Simulation summary

PET-OMat-S (machine-learned potential) predicts that ordered Ca0.5Sr0.5ZnSn in P-3m1 has a frequency of the lowest Γ-point optical mode (negative values denote imaginary frequencies) of -39.83 1/cm.

PET-OMAD-S (machine-learned potential) gives Mg3PtAu2 in P4/mmm a frequency of the lowest Γ-point optical mode (negative values denote imaginary frequencies) of 59.82 1/cm.

HSE06 predicts that YTaPb in P4/nmm has a frequency of the lowest Γ-point optical mode (negative values denote imaginary frequencies) of 62.06 1/cm.

PBEsol gives Pd2AgSn in P4/mmm a frequency of the lowest Γ-point optical mode (negative values denote imaginary frequencies) of 97.14 1/cm.

rev-vdW-DF2 predicts that Y2SSe2 in R3m has a frequency of the lowest Γ-point optical mode (negative values denote imaginary frequencies) of 60.10 1/cm.

r²SCAN+D3(BJ) gives C18H12N2O2 in C2 (at 6 GPa) a frequency of the lowest Γ-point optical mode (negative values denote imaginary frequencies) of 74.60 1/cm.

PBEsol predicts that Ir7Sn in Fm-3m has a frequency of the lowest Γ-point optical mode (negative values denote imaginary frequencies) of 91.53 1/cm.

PET-OMAD-S (machine-learned potential) gives Ag2CaGe in Fm-3m a frequency of the lowest Γ-point optical mode (negative values denote imaginary frequencies) of 70.34 1/cm.